[HSE06 ΔSCF on r2SCAN geometries] Cu2O (Pn-3m), nitrogen–hydrogen defect pair (N_O–H_i), charge 0, atom: Cu with 1 N at 1.87 Å and 1 O at 1.88 Å, 1.9 Å from the defect (remark: such values missed their lab check, which had only other elements): core-level Cu 2p binding-energy shift (relative to the perfect crystal) = 0.13 eV